We ran PBE0-D3(BJ)/SMD//B3LYP-D4 on the aqueous oxidation of the Ge-Ge bond of Ge(GeH3)(SiH3)(OH)-GeH3 (a cluster model of SiGe) by HO2⁻ (3 further explicit waters, etchant at 1 mol/L, one-step oxidation) (remark: this method missed its lab check) and found that its ΔG<sub>RC</sub> relative to isolated reactants (T = 25 °C) is 8.2 kJ/mol, its Gibbs energy of the transition state relative to the separated reactants (2 Ge-O bonds form, Ge-Ge breaks, O-O breaks and H transfer, 25 °C) is 71.0 kJ/mol and its relative Gibbs energy of the post-reaction complex (25 °C, separated reactants as zero) is -334.4 kJ/mol.